Q: What does DFT (PBEsol) give for Mo₂FeGaN (#123)?
A: The formation energy is -0.28 eV per atom.

Task: estimate the DFT (LDA) result for ordered CdGeSb₁.₅P₀.₅ (#5) (remark: doubtful: it includes the strain energy of another functional's geometry).
Answer: formation energy 0.04 eV per atom